Relaxed structures from a DFT study of a free-standing (-111) film of 5 cation layers cut from monoclinic (P21/c) ZrO2; with 6 H2O taken up on each face per 44 Å² cell

They can include metastable forms, forms that only their symmetry keeps from distorting, and reference structures, such as a clean host or a free molecule. Many lattices were held, and may come from another functional. Learned potentials proposed many of the starting structures, and made any amorphous part.

A film (24 H, 52 O and 20 Zr atoms), relaxed in r2SCAN+rVV10:
96
Lattice="6.7597 0 0 3.2553 6.5656 0 0 0 36.9" pbc="T T F"
H 3.417 4.035 7.005
O 3.735 3.647 7.822
H 2.959 3.177 8.259
H 5.292 3.301 8.583
H 7.66 2.682 9.027
O 1.857 2.599 9.227
O 5.996 3.001 9.187
H 3.906 4.737 9.236
H 5.469 1.475 9.706
H 1.993 1.74 9.731
H 5.823 3.39 10.091
O 3.895 5.221 10.082
H 4.65 5.92 10.139
H 5.664 0.01 10.308
O 5.083 0.794 10.309
H 3.255 0.375 10.418
O 2.308 0.424 10.635
H 8.389 3.815 10.593
O 8.394 4.456 11.329
O 5.602 3.553 11.784
O 0.13 0.141 12.204
O 3.375 2.443 12.315
Zr 3.629 4.508 12.26
Zr 5.388 1.548 12.577
Zr 2.057 0.882 12.739
O 7.289 6.552 12.845
Zr 7.068 4.507 12.993
O 7.378 2.361 13.33
O 5.136 5.388 13.522
O 2.327 4.594 13.851
O 5.162 1.964 14.552
O 2.348 1.15 14.925
O 6.89 4.297 15.147
Zr 7.131 2.081 15.462
O 0.16 0.04 15.6
Zr 5.378 5.702 15.725
Zr 8.878 5.033 15.858
O 4.067 4.136 16.012
Zr 3.857 2.097 16.149
O 7.368 6.456 16.469
O 1.879 3.013 16.664
O 5.817 2.226 17.044
O 5.175 6.105 17.723
O 9.12 5.3 18.101
O 3.632 1.879 18.298
Zr 7.139 6.227 18.617
O 6.929 4.192 18.788
Zr 2.129 3.291 18.894
Zr 5.618 2.618 19.053
O 7.573 1.722 19.156
Zr 3.863 6.253 19.312
O 4.116 4.035 19.654
O 5.384 0.606 19.833
O 5.822 6.396 20.195
O 1.935 3.638 20.907
O 5.868 2.877 21.285
O 3.639 6.021 21.46
Zr 3.886 3.808 21.805
O 3.684 1.778 22.005
Zr 5.631 0.865 22.08
Zr 2.373 0.188 22.198
O 7.569 5.856 22.265
Zr 7.381 3.83 22.486
O 0.868 1.595 22.816
O 5.398 4.751 23.012
O 2.573 4.067 23.386
O 5.455 1.159 24.107
O 2.601 0.427 24.406
O 7.131 3.517 24.604
Zr 0.676 1.346 24.939
Zr 5.714 4.96 25.225
O 4.359 3.372 25.411
Zr 2.372 4.308 25.409
O 3.783 5.915 25.432
Zr 4.066 1.344 25.66
O 7.651 5.749 25.793
O 2.145 2.313 26.062
O 6.053 1.634 26.687
H 6.022 2.578 26.93
O 5.785 4.677 27.358
H 4.886 4.507 27.685
O 2.861 4.568 27.674
H 6.417 6.203 27.702
O 3.393 0.609 27.799
H 2.831 5.507 27.922
H 7.11 1.276 27.986
H 2.562 0.984 28.178
H 2.14 4.176 28.265
H 6.889 4.128 28.542
O 0.916 1.184 28.793
H 4.746 0.319 29.105
H 7.601 2.896 29.22
O 7.623 3.876 29.158
H 0.347 0.653 29.382
O 8.696 6.48 29.654
H 8.337 5.613 29.895

A film (24 H, 52 O and 20 Zr atoms), relaxed in r2SCAN+rVV10:
96
Lattice="6.7597 0 0 3.2553 6.5656 0 0 0 35.9" pbc="T T F"
H 6.974 0.799 6.993
O 0.818 1.511 7.237
H 6.972 3.014 7.647
H 8.094 5.273 7.58
O 8.812 5.911 7.731
H 1.253 1.225 8.077
O 6.646 3.812 8.143
H 2.808 5.409 8.106
H 5.265 0.732 8.639
H 5.006 4.511 8.716
H 5.452 2.296 8.8
H 7.18 3.808 8.964
O 4.288 5.078 9.072
H 3.007 1.032 9.228
O 5.012 1.518 9.188
H 4.742 5.995 9.178
O 2.117 0.788 9.525
H 8.342 5.298 9.853
O 8.424 4.427 10.265
O 5.59 3.586 10.912
O 0.082 0.134 11.091
Zr 3.658 4.522 11.286
O 3.356 2.5 11.426
Zr 5.379 1.577 11.525
O 7.244 6.557 11.562
Zr 2.023 0.923 11.657
Zr 7.061 4.546 12.012
O 7.378 2.364 12.31
O 5.135 5.482 12.519
O 9.06 4.68 12.848
O 5.172 1.863 13.534
O 2.352 1.154 13.914
O 6.875 4.303 14.125
Zr 7.133 2.07 14.439
O 0.17 0.045 14.658
Zr 5.372 5.721 14.727
O 4.066 4.126 14.936
Zr 8.878 5.029 14.862
Zr 3.863 2.095 15.123
O 7.367 6.447 15.47
O 1.878 3.019 15.649
O 5.816 2.263 16.02
O 5.183 6.055 16.732
O 9.126 5.281 17.101
O 3.636 1.866 17.275
Zr 7.142 6.212 17.615
O 6.941 4.18 17.812
Zr 2.134 3.272 17.888
Zr 5.624 2.602 18.036
O 7.573 1.7 18.116
Zr 3.865 6.236 18.312
O 4.122 4.013 18.652
O 5.388 0.596 18.826
O 5.825 6.405 19.19
O 1.946 3.591 19.906
O 5.877 2.851 20.283
O 3.645 5.997 20.454
Zr 3.893 3.78 20.801
O 3.695 1.755 21.022
Zr 5.639 0.843 21.081
Zr 2.382 0.163 21.196
O 7.577 5.828 21.245
Zr 7.39 3.804 21.484
O 0.876 1.567 21.817
O 5.406 4.727 22.009
O 2.58 4.049 22.382
O 5.466 1.124 23.108
O 2.611 0.397 23.407
O 7.14 3.489 23.6
Zr 0.685 1.316 23.939
Zr 5.723 4.931 24.225
O 4.368 3.343 24.406
Zr 2.381 4.28 24.407
O 3.794 5.887 24.436
Zr 4.075 1.314 24.66
O 7.66 5.72 24.793
O 2.155 2.286 25.06
O 6.062 1.608 25.687
H 6.03 2.552 25.93
O 5.793 4.649 26.359
O 2.868 4.541 26.676
H 4.895 4.481 26.687
H 6.426 6.176 26.702
O 3.401 0.583 26.797
H 2.84 5.48 26.919
H 7.115 1.249 26.984
H 2.57 0.957 27.174
H 2.147 4.152 27.269
H 6.897 4.102 27.549
O 0.924 1.156 27.789
H 4.753 0.294 28.116
H 7.609 2.871 28.226
O 7.631 3.851 28.166
H 0.356 0.627 28.381
O 8.702 6.458 28.668
H 8.345 5.589 28.907

A film (24 H, 52 O and 20 Zr atoms), relaxed in r2SCAN+rVV10:
96
Lattice="6.7597 0 0 3.2553 6.5656 0 0 0 36.9" pbc="T T F"
H 6.02 4.309 7.018
O 6.356 4.489 7.901
H 7.899 5.517 8.058
H 6.783 3.646 8.205
O 8.745 5.87 8.39
H 5.3 0.191 8.802
H 3.284 5.007 8.977
O 7.522 2.389 9.102
H 4.847 4.705 9.108
H 6.658 2.007 9.402
H 1.872 1.086 9.493
H 4.648 2.32 9.518
O 3.969 4.498 9.484
O 5.023 1.467 9.781
H 7.814 3.033 9.8
H 3.4 0.804 9.856
O 2.469 0.499 10.017
H 8.31 5.04 10.12
O 8.395 4.34 10.791
O 5.592 3.596 11.406
O 0.179 0.113 11.521
Zr 3.665 4.486 11.766
O 3.356 2.446 11.895
Zr 5.412 1.544 11.966
Zr 2.065 0.871 12.245
O 7.288 6.529 12.178
Zr 7.067 4.515 12.516
O 7.381 2.322 12.793
O 5.137 5.437 13.048
O 2.325 4.616 13.344
O 5.169 1.893 14.019
O 2.349 1.129 14.401
O 6.886 4.27 14.634
Zr 7.117 2.046 14.935
O 0.168 0.013 15.113
Zr 5.375 5.684 15.232
Zr 8.88 5.002 15.355
O 4.076 4.107 15.494
Zr 3.874 2.069 15.612
O 7.365 6.426 15.953
O 1.883 2.986 16.141
O 5.822 2.197 16.525
O 5.175 6.099 17.221
O 9.123 5.28 17.586
O 3.638 1.852 17.778
Zr 7.143 6.206 18.106
O 6.931 4.164 18.237
Zr 2.133 3.263 18.368
Zr 5.618 2.603 18.536
O 7.58 1.702 18.669
Zr 3.861 6.227 18.8
O 4.113 4.014 19.127
O 5.387 0.586 19.319
O 5.83 6.334 19.685
O 1.929 3.67 20.379
O 5.867 2.881 20.764
O 3.64 6.006 20.952
Zr 3.877 3.799 21.292
O 3.674 1.76 21.412
Zr 5.629 0.865 21.551
Zr 2.375 0.184 21.674
O 7.582 5.854 21.792
Zr 7.393 3.822 21.969
O 0.864 1.597 22.271
O 5.401 4.738 22.504
O 2.582 3.975 22.885
O 5.426 1.25 23.561
O 2.614 0.43 23.857
O 7.13 3.545 24.111
Zr 0.684 1.352 24.389
Zr 5.687 4.995 24.66
O 3.72 5.904 24.728
Zr 2.341 4.323 24.937
O 4.396 3.421 25.009
Zr 4.086 1.38 25.139
O 7.573 5.754 25.384
O 2.16 2.271 25.498
O 6.117 1.527 26.114
H 6.202 0.826 26.784
O 5.284 5.365 26.888
H 4.353 5.06 27.05
H 6.7 2.833 27.106
O 2.731 4.399 27.123
O 3.784 1.369 27.421
H 3.105 3.546 27.386
H 5.882 4.778 27.412
H 7.857 3.859 27.503
H 2.906 1.162 27.797
O 6.993 3.477 27.804
H 4.47 0.86 27.928
H 9.212 5.675 28.102
O 9.023 6.561 28.515
H 7.733 2.218 28.699
H 6.613 0.348 28.845
O 1.4 1.374 29.001
H 1.74 1.552 29.882

A film (24 H, 52 O and 20 Zr atoms), relaxed in r2SCAN+rVV10:
96
Lattice="6.7597 0 0 3.2553 6.5656 0 0 0 36.6" pbc="T T F"
H 6.024 4.32 6.989
O 6.363 4.5 7.871
H 7.912 5.527 8.02
H 6.787 3.656 8.175
O 8.758 5.884 8.346
H 5.309 0.2 8.765
H 3.288 5.018 8.946
O 7.524 2.398 9.079
H 4.851 4.715 9.082
H 6.659 2.017 9.378
H 1.874 1.097 9.465
H 4.65 2.326 9.489
O 3.973 4.509 9.456
H 3.403 0.812 9.826
O 5.023 1.474 9.754
H 7.815 3.044 9.775
O 2.471 0.508 9.987
H 8.311 5.054 10.092
O 8.397 4.352 10.76
O 5.594 3.604 11.378
O 0.181 0.122 11.492
Zr 3.667 4.496 11.737
Zr 5.414 1.553 11.937
O 3.357 2.456 11.866
O 7.289 6.538 12.148
Zr 2.067 0.881 12.215
Zr 7.069 4.525 12.486
O 7.383 2.33 12.764
O 5.139 5.445 13.018
O 2.326 4.627 13.314
O 5.17 1.898 13.99
O 2.35 1.135 14.371
O 6.887 4.276 14.604
Zr 7.118 2.052 14.906
O 0.169 0.019 15.086
Zr 5.375 5.689 15.2
Zr 8.881 5.007 15.328
O 4.076 4.113 15.46
Zr 3.874 2.074 15.583
O 7.366 6.432 15.924
O 1.884 2.991 16.111
O 5.822 2.204 16.494
O 5.176 6.098 17.192
O 9.123 5.283 17.557
O 3.637 1.856 17.747
Zr 7.142 6.208 18.075
O 6.93 4.167 18.21
Zr 2.132 3.266 18.342
Zr 5.618 2.604 18.503
O 7.58 1.703 18.633
Zr 3.862 6.23 18.772
O 4.115 4.016 19.098
O 5.387 0.588 19.287
O 5.831 6.34 19.659
O 1.928 3.674 20.351
O 5.869 2.878 20.726
O 3.638 6.007 20.921
Zr 3.885 3.799 21.255
O 3.675 1.761 21.387
Zr 5.631 0.865 21.519
Zr 2.375 0.177 21.649
O 7.586 5.856 21.769
Zr 7.377 3.824 21.934
O 0.873 1.599 22.237
O 5.402 4.737 22.461
O 2.581 3.974 22.855
O 5.435 1.281 23.519
O 2.614 0.452 23.849
O 7.123 3.536 24.071
Zr 0.693 1.373 24.353
O 3.743 5.902 24.638
Zr 5.703 4.981 24.689
Zr 2.356 4.336 24.861
O 4.402 3.405 25.017
Zr 4.075 1.379 25.087
O 7.629 5.764 25.27
O 2.143 2.332 25.502
O 6.093 1.325 26.088
H 6.17 0.412 26.405
O 5.46 5.119 26.827
O 2.96 4.901 27.101
H 3.994 4.985 27.068
H 5.917 5.902 27.174
O 3.582 1.024 27.302
H 6.316 2.35 27.312
H 2.743 4.162 27.719
H 3.013 1.692 27.752
H 6.061 3.807 27.77
H 4.288 0.742 27.95
O 6.41 2.941 28.111
H 9.229 6.217 28.4
H 7.907 2.928 28.463
O 2.147 2.871 28.658
H 5.984 1.117 28.947
O 5.488 0.285 28.964
H 2.254 2.928 29.611
